When Cu4Pr3Sn4 [Immm] is calculated with r2SCAN, the Cu-site Vzz is -1.70 ×10²¹ V/m², the Cu quadrupolar asymmetry parameter ηQ is 0.66, the absolute value of eQV_zz/h at the copper nucleus is 9.06 MHz and the highest zero-field quadrupole resonance frequency of the Cu nuclei is 4.85 MHz. We ran r2SCAN on TlPbO(AsO4) [C2/c] and found that its first-neighbor distance r(As–O) is 1.69 angstrom, its first-neighbor distance r(Tl–O) is 2.04 angstrom and its first-neighbor distance r(Pb–O) is 2.32 angstrom. When GeMn3Pd12 [P4/mmm] is calculated with r2SCAN, the bulk modulus B is 165 GPa. When C7H12O4 [C2] is calculated with r2SCAN+rVV10, the average Bader charge of C is 0.44 e, the average Bader charge of H is 0.14 e and the average Bader charge of O is -1.19 e. When Rh5Si3Zr2 [Cmc21] is calculated with r2SCAN, the volume is 14.9 Å³ per atom. We ran r2SCAN on Ba2SrPt2 [C2/m] and found that its average interband dielectric loss factor ε″ over the 800–2500 nm band is 19. When HITeU [R3m] is calculated with HSE06, the calculated smallest direct gap is 1.90 eV. When As2SeZr [P4mm] is calculated with r2SCAN+rVV10, the Zr-site Vzz is 6.48 ×10²¹ V/m², the Zr quadrupolar asymmetry parameter ηQ is 0.01, the absolute value of eQV_zz/h at the zirconium nucleus is 27.6 MHz, the highest zero-field quadrupole resonance frequency of the Zr nuclei is 8.27 MHz, the As-site Vzz is -24.7 ×10²¹ V/m² and the As quadrupolar asymmetry parameter ηQ is 0.01. When Er3Ga2Ni6 [Im-3m] is calculated with r2SCAN, the volume-normalized absorption cross section of a small nanosphere in water (400–700 nm) is 18 μm²/μm³ and the volume-normalized absorption cross section of a small nanosphere in water (700–1350 nm) is 4.3 μm²/μm³. We ran r2SCAN on MnNb2Pt3 [Cmmm] and found that its absolute value of the spin moment μS at the Nb site (SOC included) is 0.45 Bohr magnetons and its absolute value of the spin moment μS at the Mn site (SOC included) is 3.62 Bohr magnetons. When C12H12Cl2GaN [P21] is calculated with r2SCAN+rVV10, the formation enthalpy is -0.17 eV atom⁻¹. When AgCu(SeO4)2 [P-1] is calculated with r2SCAN, the elastic tensor component C11 is 95.6 GPa, the elastic tensor component C12 is 41.6 GPa, the elastic tensor component C13 is 35.5 GPa, the elastic tensor component C22 is 97.3 GPa, the elastic tensor component C23 is 47.7 GPa and the elastic tensor component C33 is 68.6 GPa. When BaIrN [P42/mmc] is calculated with r2SCAN, the n(Ba 5p) per atom summed over filled states is 6.0, the occupied Ba 5p band center relative to the Fermi level is -13.08 eV, the n(Ir 5d) per atom summed over filled states is 7.7, the occupied Ir 5d band center relative to the Fermi level is -2.38 eV, the n(N 2p) per atom summed over filled states is 4.2 and the occupied N 2p band center relative to the Fermi level is -4.52 eV. When LaMg2Al [F-43m] is calculated with r2SCAN, the average Bader charge of La is 0.72 e, the average Bader charge of Mg is 0.71 e and the average Bader charge of Al is -2.14 e. We ran r2SCAN on B4Ir3La2Rh2 [Fmmm] and found that its ε1 at 633 nm is 2.6 and its optical dielectric constant (imaginary part, 633 nm) is 22. We ran r2SCAN on Au6Mg8Sc [R-3] and found that its free-carrier plasma frequency is 3.79 eV, its Fermi velocity vF (rms) is 5.55 ×10⁵ m/s, its product of electrical resistivity ρ and carrier mean free path λ is 20.9 ×10⁻¹⁶ Ω m², its smallest principal plasma frequency is 3.49 eV, its largest principal plasma frequency is 3.93 eV and its best-axis ρλ is 19.9 ×10⁻¹⁶ Ω m².